## Ag5Au (#47)
DFT-PBEsol results
enthalpy of formation: -0.03 eV atom⁻¹